crystal & symmetry & case & theory & remark & result \\
\hline
magnesium cyanamide & R-3m & - & r²SCAN & - & density 2.46 g/cm³; energy above competing phases -317 meV/atom; cohesive energy 5.48 eV/atom \\
Mg₇RuBe₈Si₁₆P₃₂ & P1 & - & HSE06 & - & calculated band gap 0.90 eV \\
silver titanium phosphate & R-3c & - & r²SCAN & - & calculated band gap 2.32 eV \\
Co₃Pd₅ & P4/mmm & - & r²SCAN & - & formation energy 0.00 eV per atom \\
Ca₄NCl₅ & C2/m & gap: HSE06, wavelength: 589, thickness: 500 & r²SCAN with independent particles and HSE06's gap, where absorption reaches 1 per μm & by direct transitions alone, 0.06 eV above the indirect gap & photon energy at which absorption reaches 1 per μm 3.92 eV \\
inverse trirutile Cr₂TeO₆ & - & - & r²SCAN+rVV10 & - & density 5.85 g/cm³; energy above competing phases -82 meV/atom; cohesive energy 4.96 eV/atom \\
HfTi2C3 & Immm & dilute Sr solute & r²SCAN & - & heat of solution of Sr 5.61 eV; heat of solution of Sr at saturation 5.90 eV; change of volume by one atom of Sr 9.8 Å³ \\
MgBeTe₂ & I-42d & - & r²SCAN & - & density 4.31 g/cm³; energy above competing phases 38 meV/atom; cohesive energy 3.24 eV/atom \\
ZnBe₃Se₄ & P-43m & - & r²SCAN & - & volume 18.5 Å³ per atom \\
RhBO₃ & R-3c & - & r²SCAN & - & bulk modulus 231 GPa \\
chromium metaphosphate & P2₁/c & - & r²SCAN+U & - & formation energy -2.43 eV per atom \\
ordered Sr₀.₅Ca₀.₅Al₂ & F-43m & (331)-oriented surface & r²SCAN & - & surface energy 0.90 J/m² \\
Lu₄Hf₃O₁₂ & P-1 & - & HSE06 & - & calculated least direct gap 6.14 eV \\
lithium hexafluoroarsenate & R-3 & - & HSE06 & - & calculated band gap 8.41 eV \\
NaAgTe & Cmcm & no spin & r²SCAN+rVV10 & - & formation energy -0.53 eV per atom \\
RaMg₂Pt & Cmcm & - & r²SCAN+rVV10 & - & formation energy -0.53 eV per atom \\
ordered InAs₀.₇₅P₀.₂₅ & Pmm2 & In vacancy defect & a hydrogen-like model (on r²SCAN+rVV10's band mass) & a hydrogen-like estimate & defect's donor level by DD-RSH-CAM, below the conduction-band bottom 0.00 eV; defect's deepest level by DD-RSH-CAM, from the nearer band edge 0.00 eV \\
CsPtGe & Cmce & - & r²SCAN & - & calculated band gap 0.00 eV \\
Sr2Fe2Ge2N & C2/m & (001) surface & RPBE & - & adsorption energy of H by RPBE 0.00 eV \\
AgV₂Se₄ & P3m1 & - & r²SCAN+rVV10 & - & volume 19.9 Å³ per atom \\
ordered ZnGe₀.₅Si₀.₅Sb₀.₁₂₅P₁.₈₇₅ & P1 & - & r²SCANh & - & formation energy -0.32 eV per atom \\
Ga₄SiC₄ & P6₃mc & - & r²SCAN & - & magnetic moment 0.00 μB per atom \\
BaGa₂Se₄ & Cccm & - & r²SCAN & - & calculated band gap 2.27 eV \\
Bi6Ti3WO18 & P1 & - & r²SCAN & - & shear modulus 51 GPa; Young's modulus 125 GPa \\